MnBiO2S [P4mm]; HSEsol; net moment: 0.80 μB per atom
NbSc3N4 [Pm-3m]; DFT (PBEsol) (remark: without LO-TO splitting); top optical phonon: 537 cm⁻¹